Computed values

We ran DFT (r2SCAN) on Ru in fcc Cu at the Σ = 11 symmetric tilt boundary, GB plane (113), rotation axis [11̄0] (most stable solute configuration, Γ = 1/0.85 atoms/nm²) and found that its smallest Ru-Cu spacing around the Ru solute is 2.56 Å, its q_Bader of the Ru solute is -0.23 e, its atomic magnetic moment of the Ru solute, Hirshfeld partitioning is 0.00 Bohr magnetons and its Voronoi atomic volume of segregated Ru is 12.5 Å^3.